First-principles data

At the vdW-DF2 level, Cs2RbTcO4 (I-42m) (remark: doubtful: it includes the strain energy of another functional's geometry) shows an alloy formation enthalpy from the I-42m parent compounds Cs3TcO4 and Rb3TcO4 of 18.17 meV per atom.